Simulation summary

At the r²SCAN+rVV10 level, a loss peak (mostly the O-H stretch of hydrogen-bonded OH bonded to Ru and Si) in the infrared difference spectrum (after less before, reacting groups only, field normal to the surface, 20 cm-1 line width) of the step O-H* + O-Ru(EtCp)* → (O)2Ru* + EtCpH (earlier: Ru(EtCp)(dmpd) binds at O-H and loses dmpd as Hdmpd; dmpd = 2,4-dimethylpentadienyl) on amorphous SiO2 with 4.1 OH per nm² (1.5 nm² cell) (remark: such values missed their lab check in r2SCAN+rVV10; one small patch, and a learned potential made the glass; the product may have lower forms) shows a ν̃_harm of 3409 cm-1.